Q: What does LAK on r2SCAN geometries give for an O atom (bonded to 2 In, 1 Ga and 1 Zn; 3.03 Å from the defect) at interstitial H (charge +1; as a hydroxyl; nearest metals Ga at 2.3 Å, Zn at 2.6 Å, Zn at 2.8 Å, Ga at 3.3 Å and In at 3.5 Å) in amorphous InGaZnO4 of low density (5.24 g/cm³) (remark: such values missed their lab check; a learned potential made the glass; the sign means little, as η is near 1)?
A: The NQCC C_Q for ¹⁷O is 1.62 MHz.